First-principles data

[hybrid DFT (HSE06)] Y3SeS2 [P-3m1], neutral Y vacancy (next to 6 S), 24-atom cell, from the pure elements (remark: doubtful: it includes the strain energy of another functional's geometry): defect formation energy = 1.03 eV
[SevenNet-0 (machine-learned potential)] CeCu2Si2 [I4/mmm], neutral Cu-on-Ce antisite, 25-atom cell, from the pure elements: defect formation energy = 3.81 eV
[DFT (PBEsol)] AuAg14Bi [Amm2, #38], neutral missing Ag atom (site 2 of 7), relative to the pure elements, supercell of 32 atoms: defect formation energy = 1.08 eV
[optB88-vdW] Y4Rh3Bi8 [P-4m2, #115], neutral Y on the Rh site (site 2 of 3), relative to the pure elements, supercell of 30 atoms (remark: doubtful: it includes the strain energy of another functional's geometry): defect formation energy = 0.58 eV
[DFT (PBEsol)] Ba2Zn4InGe3 [P-4m2, #115], neutral N interstitial, relative to the pure elements, supercell of 30 atoms: defect formation energy = 0.83 eV
[PBEsol+D3(BJ)] KBPO4F [Cc, #9], neutral missing F atom, relative to the pure elements, supercell of 48 atoms (remark: doubtful: it includes the strain energy of another functional's geometry): defect formation energy = 6.56 eV
[DFT-LDA] Zr2TiGeO8 [C2/m, #12], neutral missing O atom (next to 1 Ge and 2 Zr), relative to the pure elements, supercell of 36 atoms (remark: doubtful: it includes the strain energy of another functional's geometry): defect formation energy = 4.39 eV
[DFT (r2SCAN)] WPt5 [R32, #155], neutral missing Pt atom (next to 9 Pt and 3 W), 24-atom supercell, W-rich conditions: defect formation energy = 1.10 eV
[r²SCAN+D3(BJ)+SOC] In2Ga3P2Sb3 [Cm, #8], neutral Ga on the In site (next to 2 P and 2 Sb), relative to the pure elements, supercell of 30 atoms: defect formation energy = 0.03 eV
[r²SCAN+D3(BJ)] Pt3TeS2Se3 [P3m1, #156], neutral missing Pt atom (next to 3 Se and 3 Te), relative to the pure elements, supercell of 36 atoms: defect formation energy = 2.60 eV
[DFT (r2SCAN)] In3N2As [Cm, #8], neutral missing N atom (site 4 of 4), relative to the pure elements, supercell of 36 atoms: defect formation energy = 1.36 eV
[DFT (PBEsol)] NpAl3 [Pm-3m, #221], neutral missing Al atom, 32-atom supercell, Al-rich conditions (remark: not the ground state): defect formation energy = 2.22 eV